crystal & space group & theory & shear modulus (Hill average) [GPa] & Young's modulus (Hill average) [GPa] & elastic constant C11 [GPa] & elastic constant C12 [GPa] & elastic constant C13 [GPa] & elastic constant C33 [GPa] \\
\hline
RbKLi$_2$Se$_2$ & P4mm, no. 99 & PET-OMat-S+D3(BJ) (machine-learned potential) & 15.84 & 39.49 & 53.71 & 10.11 & 16.70 & 39.73 \\